LuSe2Tl (space group R-3m, No. 166) by r2SCAN+rVV10, averaged at 300 K -> mean hole effective mass mh* 0.27 mₑ